Within DFT-r2SCAN, CrMn3Ge in Cm, #8 is found to have a magnetization M of 0.00 μB per atom.

Sr2PtZn7 in P-4m2 was studied in DFT-r2SCAN, where its imaginary part of the dielectric constant due to interband transitions at 0.5 eV equals 91, its imaginary part of the dielectric constant due to interband transitions at 0.75 eV equals 58, its imaginary part of the dielectric constant due to interband transitions at 1 eV equals 38, its imaginary part of the dielectric constant due to interband transitions at 1.25 eV equals 29, its imaginary part of the dielectric constant due to interband transitions at 1.5 eV equals 20 and its imaginary part of the dielectric constant due to interband transitions at 2 eV equals 11.

Within DFT-r2SCAN, Mg7Ni2In2 in Immm, #71 is found to have a rigidity modulus of 29.4 GPa, an E of 75.2 GPa, a Poisson's ratio σ of 0.28, a density ρ of 4.06 g/cm^3, an inverse volume compressibility of 55.9 GPa and a universal anisotropy index A^U of 0.82.

Within DFT-r2SCAN, Ba2In3Sn4 in Cmce, #64 is found to have a density of electronic states at εF of 0.42 per eV per atom.

Within r2SCAN+rVV10, C14H9NOS in P21, #4 is found to have a C 2p orbital occupancy per atom of 2.8, a VBM-referenced center of mass of the occupied C 2p partial DOS of -4.59 eV, a H 1s orbital occupancy per atom of 0.7, a VBM-referenced center of mass of the occupied H 1s partial DOS of -5.52 eV, an O 2p orbital occupancy per atom of 4.5 and a VBM-referenced center of mass of the occupied O 2p partial DOS of -3.42 eV.

Within DFT-r2SCAN, LaY5Ag4 in P4/mmm, #123 is found to have a principal EFG component Vzz at the La site of -8.39 ×10²¹ V/m², a La-site field-gradient asymmetry parameter of 0.00, a La quadrupolar coupling constant CQ (absolute value) of 41.8 MHz and a highest nuclear quadrupole resonance frequency of lanthanum of 8.95 MHz.

Cd2ScPaO6 in R3, #146 was studied in DFT-r2SCAN, where its formation energy relative to the convex hull equals 51 meV per atom, its energy of cohesion equals 5.75 eV atom⁻¹, its density ρ equals 7.29 g/cm^3 and its E_form (SOC) equals -2.801 eV atom⁻¹.

Within DFT-r2SCAN, BaPr2ZnS5 in I4/mcm, #140 is found to have an in-plane electron effective mass m*ab of 0.38 m₀ and an electron effective mass me* along the c direction of 1.2 m₀.

trigonal BiF3 was studied in r2SCAN + SOC, where its valence-band spin-splitting energy equals 0.00 meV, its valence-band spin-splitting strength αv equals 0.00 eV Å, its magnitude of the conduction-band spin splitting equals 0.00 meV and its linear spin-splitting coefficient of the conduction band equals 0.00 eV Å.

Ag2CrO2(PO4) in C2/m, #12 was studied in r2SCAN+U, where its Bader volume averaged over Ag sites equals 18.4 Å3, its Bader volume averaged over Cr sites equals 6.6 Å3, its Bader volume averaged over P sites equals 2.8 Å3 and its Bader volume averaged over O sites equals 12.7 Å3.

Within DFT-r2SCAN, NaBrO2 in P21/c, #14 is found to have a principal EFG component Vzz at the Na site of -0.80 ×10²¹ V/m², a Na-site field-gradient asymmetry parameter of 0.52, a Na quadrupolar coupling constant CQ (absolute value) of 2.01 MHz, a highest nuclear quadrupole resonance frequency of sodium of 1.05 MHz, a principal EFG component Vzz at the Br site of -100 ×10²¹ V/m² and a Br-site field-gradient asymmetry parameter of 0.38.

VS2 in R-3m, #166 was studied in r2SCAN+rVV10, where its volume dependence of the magnetic moment, ∂ln m/∂ln V equals 1.04 and its inverse volume compressibility equals 33.0 GPa.